Computed values

Task: estimate the PBEsol result for ScAu4 in No. 87 (remark: without LO-TO splitting).
Answer: highest-frequency Γ mode without LO–TO splitting 221 1/cm

Task: estimate the M05-2X result for CsRbK2ZnP2 in No. 160.
Answer: theoretical VBM–CBM gap 2.96 eV